c-silicon, Re_Si defect, in the q = -1 charge state / DFT-PBEsol (remark: from a small supercell, whose images affect the defect strongly) / rhenium–silicon distance for the 4 closest silicon neighbors 2.33 Å / Re–Si stretching force constant for the 4 nearest Si neighbors 12.6 eV/Å²